Computed values

Q: What does r2SCAN with semicore states give for an In atom (bonded to 6 O at 2.08 to 2.58 Å) in InGaZnO4 in the amorphous state (undefected host, quenched structure no. 3) (remark: such values missed their lab check, which had only other elements; a learned potential made the glass)?
A: The ¹¹⁵In nuclear quadrupole coupling constant (C_Q) is 443 MHz.